First-principles data

We ran DFT-PBEsol on tetragonal Mg2Pt (space group I4/mcm, #140) and found that its calculated density is 7.25 g cm⁻³ and its Fermi-level density of states is 0.26 per eV per atom.
We ran DFT-PBEsol on hexagonal ZrBe2 (space group P63/mmc, #194) and found that its calculated density is 4.54 g cm⁻³ and its Fermi-level density of states is 0.26 per eV per atom. Measurements on ZrBe2 (P6/mmm) find a density of 4.429 g/cm³ (X-ray density).